aluminium arsenate (C2221), -3% biaxial strain in (001), no Poisson relaxation by DFT (PBEsol) -> directionally averaged hole effective mass (harmonic mean) 2.565 mₑ, strain energy 4.423 meV per atom, mean in-plane stress (negative in compression) -1.225 GPa
α-boron (R-3m), -1.6% strain applied along the [11-20] axis by DFT (PBEsol) -> directionally averaged hole effective mass (harmonic mean) 0.272 mₑ, strain energy 3.113 meV per atom, uniaxial stress σ (positive in tension) -7.757 GPa; vs experiment: unstrained B (β-rhombohedral, R-3m): hole mass 1.8 m_e
SrBiSbB2O7 (R3) by SCAN -> directionally averaged hole effective mass (harmonic mean) 1.544 mₑ
Pb3Ge5Se2Te6 (Cm) by LAK (remark: doubtful) -> directionally averaged hole effective mass (harmonic mean) 0.288 mₑ
C14H4I6N4 (P-1) by optPBE-vdW (remark: doubtful) -> directionally averaged hole effective mass (harmonic mean) 2.901 mₑ
yttrium scandium oxide (Y3ScO6) (R3), +1.6% strain applied along the [0001] axis by r2SCAN meta-GGA (remark: doubtful) -> directionally averaged hole effective mass (harmonic mean) 2.481 mₑ
Ca2Ge4Se3S3 (P2/m), keeping the Ca2Sn4Se3S3 lattice by r2SCAN meta-GGA -> directionally averaged hole effective mass (harmonic mean) 0.246 mₑ
Ba2HfZrF12 (C222), +0.5% biaxial strain in the (100) plane by r2SCAN meta-GGA (remark: doubtful) -> directionally averaged hole effective mass (harmonic mean) 1.873 mₑ
lead aluminum hafnium oxide (PbAl2HfO6) (Amm2) by TASK (remark: doubtful) -> directionally averaged hole effective mass (harmonic mean) 1.254 mₑ
rubidium lithium zinc telluride (RbLiZnTe2) (I-4m2), keeping the KLiZnTe2 lattice by DFT (PBEsol) (remark: doubtful) -> directionally averaged hole effective mass (harmonic mean) 0.763 mₑ
C6H5ClN2 (P-1) by EV93 (remark: doubtful) -> directionally averaged hole effective mass (harmonic mean) 5.262 mₑ
RuAsS (P21), keeping the RuAsSe lattice by HSE06 hybrid DFT (remark: doubtful) -> directionally averaged hole effective mass (harmonic mean) 1.613 mₑ
hexagonal strontium nickelate (P63/mmc), +1.5% strain applied along the [1-100] axis by r²SCAN+rVV10 (remark: doubtful) -> directionally averaged hole effective mass (harmonic mean) 3.703 mₑ
C18H12N2Te2 (C2) by GLLB-SC -> directionally averaged hole effective mass (harmonic mean) 2.721 mₑ
C6Al2Cl10N2S4 (P-1), at 1.5 GPa by r²SCAN+D3(BJ) -> directionally averaged hole effective mass (harmonic mean) 3.134 mₑ
AlBa2O3Br (P4/nmm) by DFT (PBEsol) -> directionally averaged hole effective mass (harmonic mean) 1.590 mₑ, modulus of rigidity (Hill average) 28.42 GPa, VRH Young's modulus 68.67 GPa, C11 114.0 GPa, C12 71.05 GPa